Q: What does r2SCAN give for NiFe2TiO6 (space group R3)?
A: The energy separation between spin-up and spin-down conduction band minima is 1.35 eV.